Calculations on the etch step H2O2(g) → H2O (near the surface, with no covalent bond to it) + O (on the site's own Si and its neighbour Ge), with the surface's Si-Ge (the named bond) parted (the first reaction of H2O2 near the Si-Ge dimer bond of (*Ge)2(*GeH)SiH; Ge in place of three of the site's Si neighbours) on Si(100)-(2×1):H with one H on each dimer atom (1.18 nm² surface cell) with transition-state theory on HSE06-D3(BJ)//r2SCAN+rVV10 (remark: r2SCAN+rVV10 missed its lab check on barriers; another bond may react more easily) yield a log10 of the rate in s⁻¹ at which a free site reacts over the barrier with the gas at 1 Torr, 25 °C of -12.2, a log10 of the rate in s⁻¹ at which a free site reacts over the barrier with the gas at 1 Torr, 250 °C of -5.9, a log10 of the rate in s⁻¹ at which a free site reacts over the barrier with the gas at 1 Torr, 600 °C of -2.3, a log10 of the rate constant (s⁻¹) from the adsorbed state at 25 °C of -5.3 and a log10 of the rate constant (s⁻¹) from the adsorbed state at 250 °C of 2.0.
Calculations on the reaction SiH3(g) + H* → SiH4(g) (abstraction by a radical) at a surface Ge atom next to Ge on H-covered Si(001)-2×1 (2.36 nm² surface cell) with transition-state theory on HSE06-D3(BJ)//r2SCAN+rVV10 (remark: r2SCAN+rVV10 missed its lab check on barriers) yield a decadic logarithm of the rate per available site in 1/s, from the gas phase over the barrier, at 1 Torr and 400 °C of 4.2, a decadic logarithm of the rate per available site in 1/s, from the gas phase over the barrier, at 1 Torr and 600 °C of 4.2, a decadic logarithm of the rate per available site in 1/s, from the gas phase over the barrier, at 1 Torr and 800 °C of 4.2, a decadic logarithm of the rate per available site in 1/s, from the gas phase over the barrier, at 1 Torr and 1000 °C of 4.2, a log10 of the rate constant in s⁻¹ from the adsorbed state at 400 °C of 11.3 and a log10 of the rate constant in s⁻¹ from the adsorbed state at 600 °C of 11.7.
With transition-state theory on RPBE//r2SCAN+rVV10, we obtain for the reaction O-MoCl4* + H2S → O-MoCl3(SH)* + HCl (co-reactant's ligand exchange; following O-H* + MoCl5 → O-MoCl4* + HCl; the grafted Mo is bonded to one O of the surface) on low-cristobalite SiO2(101) with 4.9 single silanol groups per square nanometre (1.63 nm² surface cell) (remark: r2SCAN+rVV10 missed its lab check on barriers; the products lie above the transition state) a decadic logarithm of the rate per available site in 1/s, from the gas phase over the barrier, at 1 Torr and 100 °C of -7.1, a decadic logarithm of the rate per available site in 1/s, from the gas phase over the barrier, at 1 Torr and 200 °C of -5.3, a decadic logarithm of the rate per available site in 1/s, from the gas phase over the barrier, at 1 Torr and 300 °C of -4.1 and a decadic logarithm of the rate per available site in 1/s, from the gas phase over the barrier, at 1 Torr and 400 °C of -3.2.